Computed values

Formula & Space group & Case & Method & Result \\
\hline
HfZrO$_4$ & Pmmn & (100) surface, film 3.6 angstroms in thickness & DFT (PBE) & mean nearest-neighbor separation 1.994 Å; slab thickness between the outermost nuclei 1.920 Å; minimum nearest-neighbour distance 1.990 Å \\
Al10Sb5PAs4 & P1 & neutral P-on-As antisite (site 4 of 4), 40-atom cell, from the pure elements & DFT (PBEsol) & formation energy E$_f$ -0.1 eV \\